Formula & Case & Method & Remark & Result \\
\hline
clean GaAs(110) surface & surface As atom (bonded to 3 Ga, and to In of the adsorbate; 0.2 Å below the adsorbate-free surface's top heavy atom) beside reacted InMe3 (split into C2H6In (on As) and CH3 (on Ga)), coverage 0.74 × 10¹⁴ cm⁻² & PBEsol ΔSCF on r2SCAN+rVV10 geometries & its lab check passed, but had no case like this; its calibration, in a metal, may not carry over; other products may be lower & binding energy Eb of the arsenic 3d5/2 level with respect to the vacuum level of the surface without adsorbates (calibrated to one measured line) 45.85 eV \\
Ru(0001)-(2×2) with 0.25 ML of O in hcp sites & As atom (bonded to 3 Ru of the surface) of reacted AsH3 (split into As (on Ru) and 3 × H (on Ru)), coverage 0.99 × 10¹⁴ cm⁻² & PBEsol ΔSCF on r2SCAN+rVV10 geometries & its lab check passed, but had no case like this; its calibration, in a metal, may not carry over; other products may be lower & As 3d5/2 BE (vs. EF, one-point calibration to experiment) 40.48 eV \\
clean NiAl(110) surface & As atom (in AsH; bonded to H, and to 2 Ni and 2 Al of the surface) of reacted AsH3 (split into AsH (on Al and Ni) and 2 × H (on Ni)), coverage 1.08 × 10¹⁴ cm⁻² & RPBE ΔSCF on r2SCAN+rVV10 geometries & its lab check passed, but had no case like this; its calibration, in a metal, may not carry over; other products may be lower & As 3d5/2 BE (vs. EF, one-point calibration to experiment) 41.05 eV \\
gaseous (tert-butyl)arsine (AsH2(tBu)) & As atom (bonded to 2 H and C), free molecule & HSE06 ΔSCF on r2SCAN+rVV10 geometries & its lab check passed, but lacked some of these elements; its calibration, in a metal, may not carry over & binding energy Eb of the arsenic 3d5/2 level with respect to the vacuum level on a scale anchored to one measured peak 47.96 eV \\
O-covered Mo(110) (0.50 ML, threefold sites, 2×1) & As atom (bonded to 3 H, and to Mo of the surface) of intact adsorbed AsH3, coverage 0.89 × 10¹⁴ cm⁻² & r2SCAN ΔSCF on r2SCAN+rVV10 geometries & its lab check passed, but had no case like this; its calibration, in a metal, may not carry over; at best metastable, as a reacted form is lower & As 3d5/2 BE (vs. EF, one-point calibration to experiment) 42.62 eV \\
clean TiN(100) surface & As atom (bonded to 3 H, and to Ti of the surface) of intact adsorbed AsH3, coverage 0.86 × 10¹⁴ cm⁻² & PBEsol ΔSCF on r2SCAN+rVV10 geometries & its lab check passed, but had no case like this; its calibration, in a metal, may not carry over & As 3d5/2 BE (vs. EF, one-point calibration to experiment) 43.57 eV \\
bare C54-phase TiSi₂(001) & As atom (bonded to 3 H, and to Ti of the surface) of intact adsorbed AsH3, coverage 0.64 × 10¹⁴ cm⁻² & RPBE ΔSCF on r2SCAN+rVV10 geometries & its lab check passed, but had no case like this; the thin slab distorts; the surface is metastable, as it has a lower form; its calibration, in a metal, may not carry over; at best metastable, as a reacted form is lower & As 3d5/2 BE (vs. EF, one-point calibration to experiment) 42.94 eV \\
bare Cu(111) & As atom (bonded to 3 Cu of the surface) of reacted AsCl3 (split into As (on Cu) and 3 × Cl (on Cu)), coverage 1.14 per nm² & PBEsol ΔSCF on r2SCAN+rVV10 geometries & its lab check passed, but had no case like this; its calibration, in a metal, may not carry over; other products may be lower & As 3d5/2 BE (vs. EF, one-point calibration to experiment) 40.19 eV \\